Calculated properties

According to RPBE//rev-vdW-DF2, SiI adsorption on Ni-terminated δ-Ni2Si(100), axes ordered b < a < c (remark: the same calculation in rev-vdW-DF2 missed its lab check; a bond is so stretched that an adsorbate may be little more than its pieces) has a formation energy relative to SiH4(g), HI(g) and H2(g) of -1.35 eV.